Calculated properties

Calculations on an O atom (neighbours Zn at 1.93 Å (which has 4 O), Zn at 1.95 Å (4 O), Zn at 2.02 Å (4 O), Zn at 2.07 Å (4 O)) in a-In–Ga–Zn–O with cation ratio In:Ga:Zn = 1:1:4 (defect-free, quenched sample 2, rearranged to a lower form, 1 eV broadening, energy scale calibrated to ZnO's measured peak) with r²SCAN with half a core hole (remark: not checked against measurements; a learned potential made the glass) yield an O K-edge XAS peak cross-section (1st of 3 peaks) of 1.05 Mb, an O K-edge XANES peak height (absolute cross section, 2nd of 3 peaks) of 1.20 Mb and an O K-edge XANES peak cross-section (peak 3 of 3) of 0.63 Mb. Calculations on an O atom (neighbours Ga at 1.97 Å (which has 4 O), In at 2.19 Å (5 O), In at 2.24 Å (6 O), In at 2.34 Å (6 O)) in amorphous In-Ga-Zn oxide (In:Ga:Zn = 2:1:1) (defect-free, quenched sample 2, 1 eV broadening, energy scale calibrated to ZnO's measured peak) with r²SCAN with a full core hole (remark: not checked against measurements; a learned potential made the glass) yield an O K-edge XAS peak cross-section (1st of 3 peaks) of 1.04 Mb, an O K-edge XANES peak height (absolute cross section, 2nd of 3 peaks) of 1.03 Mb and an O K-edge XANES peak cross-section (peak 3 of 3) of 0.43 Mb. Calculations on an O atom (neighbours Zn at 1.87 Å (which has 4 O), Zn at 1.99 Å (4 O), Zn at 2.06 Å (5 O), In at 2.24 Å (5 O)) in amorphous InGaZnO4 of low density (4.75 g/cm³) (defect-free, quenched sample 3, 1 eV broadening, energy scale calibrated to ZnO's measured peak) with r²SCAN with half a core hole (remark: not checked against measurements; a learned potential made the glass) yield an O K-edge XAS peak cross-section (1st of 3 peaks) of 1.15 Mb, an O K-edge XANES peak height (absolute cross section, 2nd of 3 peaks) of 0.76 Mb and an O K-edge XANES peak cross-section (peak 3 of 3) of 0.68 Mb. With r²SCAN with a full core hole, we obtain for the mean spectrum of 8 random O atoms in a-In–Ga–Zn–O with cation ratio In:Ga:Zn = 1:3:2 (defect-free, quenched sample 4, 1 eV broadening, energy scale calibrated to ZnO's measured peak) (remark: not checked against measurements; a learned potential made the glass) a peak photoabsorption cross section in the single-peaked O K-edge spectrum of 0.96 Mb. With r²SCAN with a full core hole, we obtain for the mean spectrum of 8 random O atoms in amorphous indium zinc oxide with an atomic In:Zn ratio of 1:1 (defect-free, quenched sample 4, 1 eV broadening, energy scale calibrated to ZnO's measured peak) (remark: not checked against measurements; a learned potential made the glass) an O K-edge XAS peak cross-section (1st of 2 peaks) of 0.88 Mb and an O K-edge XANES peak height (absolute cross section, 2nd of 2 peaks) of 0.81 Mb. With r²SCAN with a full core hole, we obtain for an O atom (neighbours In at 2.08 Å (which has 5 O), In at 2.13 Å (5 O), In at 2.38 Å (6 O), In at 2.64 Å (6 O); 3.89 Å from the defect) at an O vacancy (charge 0; the missing O was bonded to 4 In; nearest metals In at 1.8 Å, In at 2.2 Å, In at 2.9 Å, In at 3.0 Å and In at 3.1 Å) in amorphous In2O3 (1 eV broadening, energy scale calibrated to ZnO's measured peak) (remark: not checked against measurements; a learned potential made the glass; it may ionize in a larger cell; includes a lasting rearrangement of the glass) an O K-edge XAS peak cross-section (1st of 4 peaks) of 0.92 Mb, an O K-edge XANES peak height (absolute cross section, 2nd of 4 peaks) of 0.70 Mb, an O K-edge XANES peak cross-section (peak 3 of 4) of 0.59 Mb and an O K-edge XAS intensity at the top of peak 4 of 4 (as a cross section) of 0.40 Mb. With LAK with a full core hole on r²SCAN geometries, we obtain for an O atom (neighbours Zn at 1.99 Å (which has 5 O), In at 2.00 Å (5 O), In at 2.05 Å (5 O)) in amorphous In-Ga-Zn oxide (In:Ga:Zn = 10:1:1) (defect-free, quenched sample 2, 1 eV broadening, energy scale calibrated to ZnO's measured peak) (remark: not checked against measurements; a learned potential made the glass) an O K-edge XAS peak cross-section (1st of 5 peaks) of 0.69 Mb, an O K-edge XANES peak height (absolute cross section, 2nd of 5 peaks) of 0.68 Mb, an O K-edge XANES peak cross-section (peak 3 of 5) of 0.62 Mb, an O K-edge XAS intensity at the top of peak 4 of 5 (as a cross section) of 0.66 Mb and an O K-edge XAS intensity at the top of peak 5 of 5 (as a cross section) of 0.57 Mb. With r²SCAN with a full core hole, we obtain for an O atom (of a hydroxyl; neighbours Ga at 1.85 Å (which has 4 O), Ga at 1.94 Å (5 O); H at 1.008 Å; 1.01 Å from the defect) at interstitial H (charge +1; as a hydroxyl; nearest metals Ga at 2.2 Å, Ga at 2.3 Å, Ga at 2.6 Å, Ga at 2.9 Å and Ga at 2.9 Å) in Ga2O3 in the amorphous phase (1 eV broadening, energy scale calibrated to ZnO's measured peak) (remark: not checked against measurements; a learned potential made the glass; includes a lasting rearrangement of the glass) a peak photoabsorption cross section in the single-peaked O K-edge spectrum of 1.38 Mb. Calculations on an O atom (neighbours Ga at 1.83 Å (which has 5 O), In at 2.05 Å (5 O), In at 2.12 Å (5 O)) in amorphous indium gallium oxide with an atomic In:Ga ratio of 1:1 (defect-free, quenched sample 4, 1 eV broadening, energy scale calibrated to ZnO's measured peak) with LAK with a full core hole on r²SCAN geometries (remark: not checked against measurements; a learned potential made the glass) yield an O K-edge XAS peak cross-section (1st of 2 peaks) of 0.75 Mb and an O K-edge XANES peak height (absolute cross section, 2nd of 2 peaks) of 1.20 Mb. Calculations on an O atom (neighbours Ga at 1.83 Å (which has 4 O), In at 2.11 Å (5 O), In at 2.14 Å (5 O)) in a-In–Ga–Zn–O with cation ratio In:Ga:Zn = 4:2:3 (defect-free, quenched sample 2, 1 eV broadening, energy scale calibrated to ZnO's measured peak) with r²SCAN with a full core hole (remark: not checked against measurements; a learned potential made the glass) yield an O K-edge XAS peak cross-section (1st of 2 peaks) of 0.88 Mb and an O K-edge XANES peak height (absolute cross section, 2nd of 2 peaks) of 0.85 Mb. With LAK with a full core hole on r²SCAN geometries, we obtain for an O atom (neighbours Ga at 1.83 Å (which has 4 O), Ga at 2.02 Å (4 O), Zn at 2.12 Å (4 O), In at 2.14 Å (5 O); 1.69 Å from the defect) at an O vacancy (charge +2; the missing O was bonded to 1 In, 1 Ga and 2 Zn; nearest metals Ga at 1.9 Å, In at 2.4 Å, Zn at 2.4 Å, Zn at 2.9 Å and Zn at 3.0 Å) in a-In–Ga–Zn–O with cation ratio In:Ga:Zn = 3:1:2 (1 eV broadening, energy scale calibrated to ZnO's measured peak) (remark: not checked against measurements; a learned potential made the glass; includes a lasting rearrangement of the glass) an O K-edge XAS peak cross-section (1st of 4 peaks) of 1.05 Mb, an O K-edge XANES peak height (absolute cross section, 2nd of 4 peaks) of 1.04 Mb, an O K-edge XANES peak cross-section (peak 3 of 4) of 0.82 Mb and an O K-edge XAS intensity at the top of peak 4 of 4 (as a cross section) of 0.38 Mb. With r²SCAN with half a core hole, we obtain for an O atom (neighbours Zn at 2.06 Å (which has 4 O), In at 2.09 Å (4 O), In at 2.12 Å (5 O); 2.04 Å from the defect) at an O vacancy (charge +2; the missing O was bonded to 4 In; nearest metals In at 1.8 Å, In at 2.2 Å, In at 2.2 Å, In at 2.8 Å and In at 3.6 Å) in a-In–Ga–Zn–O with cation ratio In:Ga:Zn = 5:1:6 (1 eV broadening, energy scale calibrated to ZnO's measured peak) (remark: not checked against measurements; a learned potential made the glass; includes a lasting rearrangement of the glass) an O K-edge XAS peak cross-section (1st of 3 peaks) of 1.12 Mb, an O K-edge XANES peak height (absolute cross section, 2nd of 3 peaks) of 0.65 Mb and an O K-edge XANES peak cross-section (peak 3 of 3) of 0.67 Mb. With LAK with a full core hole on r²SCAN geometries, we obtain for an O atom (neighbours Zn at 1.92 Å (which has 5 O), Zn at 1.98 Å (5 O), Zn at 2.01 Å (4 O), In at 2.19 Å (5 O)) in a-In–Ga–Zn–O with cation ratio In:Ga:Zn = 1:1:2 (defect-free, quenched sample 3, 1 eV broadening, energy scale calibrated to ZnO's measured peak) (remark: not checked against measurements; a learned potential made the glass) an O K-edge XAS peak cross-section (1st of 3 peaks) of 0.81 Mb, an O K-edge XANES peak height (absolute cross section, 2nd of 3 peaks) of 0.85 Mb and an O K-edge XANES peak cross-section (peak 3 of 3) of 0.82 Mb. Calculations on an O atom (neighbours Zn at 1.99 Å (which has 4 O), Ga at 2.10 Å (6 O), In at 2.16 Å (6 O), In at 2.23 Å (5 O)) in a-In–Ga–Zn–O with cation ratio In:Ga:Zn = 4:1:1 (defect-free, quenched sample 4, 1 eV broadening, energy scale calibrated to ZnO's measured peak) with LAK with a full core hole on r²SCAN geometries (remark: not checked against measurements; a learned potential made the glass) yield an O K-edge XAS peak cross-section (1st of 2 peaks) of 1.00 Mb and an O K-edge XANES peak height (absolute cross section, 2nd of 2 peaks) of 0.68 Mb.